Simulation summary

- hexagonal La2O3 (P-3m1), Mn on La's site, net spin 1 μB at charge +3 and 2 μB at charge +2: DD-r2SCAN (remark: the spin is unsure; may be a broken-symmetry spin state; such values missed their lab check) vertical transition energy for radiative electron capture, initial charge state +3 3.81 eV
- interstitial H near the interface of SiO2 on Si(110), 2.2 Å into the Si from interface 1, bonded to 2 Si at charge +1, bonded to 1 Si at charge -1: HISS (remark: one site in one model; shallow levels aren't counted) ground-state charge state in the p-type limit (EF at the Si VBM) 1 e, thermodynamically stable charge state for EF at the Si CBM -1 e
- a-Al₃Ir, melt-quench model: r2SCAN on PBEsol geometries (remark: a learned potential made the glass) density of states at the Fermi energy N(EF) 0.26 states/(eV atom), energy above the P63/mmc crystal 0.189 eV/atom
- a-Ta₂O₅, reaction Ta-O + HF → Ta-F + H-O of one molecule with one Ta-O bond, attack on Ta bonded to 6 O, cleaving one typical 2.07 Å bond to O that links 3 Ta, at 106° and 106° to that bond: r2SCAN+rVV10 (remark: a learned potential made the glass) ZPE correction to the energy of the unreacted molecule next to the bond (relative to the free gas and bare glass) 0.08 eV
- monoclinic gallium(III) oxide, substitutional nickel impurity at the gallium site (Ni_Ga), charge 0, spin 1/2, on the Ga site with 6 O at a mean 2.00 Å, about C1 symmetry, nucleus: O with 2 Ga at 1.85 to 1.96 Å and 1 Ni at 1.91 Å, 1.91 Å from the atom with the most spin: PBEsol on HSE06 geometries ¹⁷O Fermi contact term -19.0 MHz, electron–nuclear dipolar coupling constant T for ¹⁷O (A∥ = A_iso + 2T) -2.95 MHz, CQ(¹⁷O) 6.74 MHz, Voronoi spin population of the atom 0.012 electrons
- conversion of HF and SiH(NH₂)₂(NHSiH₃) to SiH₃(NH₂) and SiHF(NH₂)₂ in an aqueous medium, 1 M undissociated species in pure water, implicit solvent only: r2SCAN-D4/SMD//B3LYP-D4 (remark: checked against only a few measurements; the continuum hydrates HF too weakly) ΔG of reaction (25 °C) -86.9 kJ/mol
- OH-terminated m-HfO₂(-111) (terminal OH: 2.3 nm⁻², bridging OH: 2.3 nm⁻²), Ru atom (bonded to 10 C) of intact adsorbed (2,4-dimethylpentadienyl)(ethylcyclopentadienyl)ruthenium, surface concentration Γ = 0.76 nm⁻²: PBEsol ΔSCF on r2SCAN+rVV10 geometries (remark: not checked against measurements; less sure for a transition metal in a compound) core-level Ru 3d5/2 binding-energy shift (relative to Ru bonded to 10 C in gaseous Ru(EtCp)(dmpd)) -0.05 eV
- Cu (copper) (Fm-3m), adsorbed atomic Cl on the (111) surface, surface: unreconstructed (557), step type: A, terrace width: 12.4 Å, step length per Cl: 7.6 Å, site: hcp hollow at step, coordination: 2 Cu (terrace) + 1 Cu (step foot): DFT (PBEsol) (remark: not checked against measurements; on a coarse k-mesh; may be a saddle) relative energy (lowest-energy step site set to zero) 0.46 eV
- Ru (ruthenium metal) (P6₃/mmc), Al on Ru's site at the coherent twin boundary on (10-12): r2SCAN meta-GGA Al Bader charge, tighter site in the fault plane 2.12 e, Al nearest-neighbor distance, tighter site in the fault plane 2.536 Å, Bader charge of Al far from the fault 2.04 e, distance between Al and its closest neighboring atom, far from the fault 2.661 Å, V_rel (far from the fault) 0.6 Å3
- MoO(OH)I₂ + H → MoOI₂ + H₂O reaction with all species adsorbed on Mo(321): harmonic transition-state theory on RPBE//rev-vdW-DF2 (remark: a bond is so stretched that an adsorbate may be little more than its pieces; the path may rise further; the barrier may be far too high, as the path may not begin at the reactant's lowest pose; only an estimate, as no saddle converged) log10 of the site-normalized forward rate constant in s⁻¹ at unit coverages, 200 °C -8.9, log10 of the site-normalized forward rate constant in s⁻¹ at unit coverages, 300 °C -5.1, log10 of the site-normalized forward rate constant in s⁻¹ at unit coverages, 400 °C -2.4, log10(k_rev/s⁻¹) at 300 °C, per site at unit coverages 2.9
- wurtzite GaN with 8.33% Zn and 8.33% Hf on the cation sublattice, (0001) film, equibiaxial strain -2%, one SQS realization, cell contents Ga₄₀Zn₄Hf₄N₄₈: r2SCAN meta-GGA (remark: the same calculation in r2SCAN+rVV10 missed its lab check) ε∞,⊥ 5.53, out-of-plane optical dielectric constant (parallel to c) 5.88
- HCl on CH₃-passivated amorphous SiO₂ with 4.1 Si-bound CH₃ groups per square nanometre, intact molecule, surface coverage 0.69 nm^-2: RPA+rSE@PBEsol//r2SCAN+rVV10 (remark: not checked against measurements; one small patch, and a learned potential made the glass) adsorption energy (negative if bound) -0.33 eV
- Rh(C2H4)2(acac) adsorbed on Rh(211), acac: acetylacetonate: detailed balance with unit sticking on optB88-vdW//rev-vdW-DF2 (remark: the same calculation in rev-vdW-DF2 missed its lab check on binding energies) log10 k_des (s⁻¹) at 200 °C -10.0, log10 k_des (s⁻¹) at 300 °C -4.9, log10 k_des (s⁻¹) at 400 °C -1.3
- zinc blende Si₀.₅Ge₀.₅ (F-43m), carbon–hydrogen complex (C_Si–Hᵢ), ordered alloy phase, charge state q = 0, electron spin 1/2, C_3v-like geometry: DD-PBE0 on HSE06 geometries sum of C atomic spin populations 0.06 electrons, sum of Ge atomic spin populations 0.60 electrons, sum of H atomic spin populations 0.12 electrons, sum of Si atomic spin populations 0.23 electrons
- In-Ga-Zn oxide (amorphous, 3:1:1 metal atomic ratio), O atom (bonded to 4 In; 2.66 Å from the defect) at an O vacancy holding one H (charge -1; as H on metal; the missing O was bonded to 3 In; nearest metals In at 1.8 Å, In at 1.9 Å, In at 2.1 Å, Ga at 3.5 Å and In at 3.7 Å): LAK on r2SCAN geometries (remark: such values missed their lab check; a learned potential made the glass; it may ionize in a larger cell; metals trap two of the electrons, and in HSE06 such forms are almost never as stable as charge +1) nuclear quadrupole coupling constant C_Q of ¹⁷O -3.34 MHz
- clean RuAl(110) surface, Al atom (bonded to O and 2 C, and to 2 Ru of the surface) of intact adsorbed AlMe2(OiPr), surface concentration Γ = 1.00 nm⁻²: RPBE ΔSCF on r2SCAN+rVV10 geometries (remark: not checked against measurements; at best metastable, as a reacted form is lower) core-level Al 2p3/2 binding-energy shift (relative to Al bonded to O and 2 C in gaseous AlMe2(OiPr), after adding the adsorbate-free surface's work function) -2.02 eV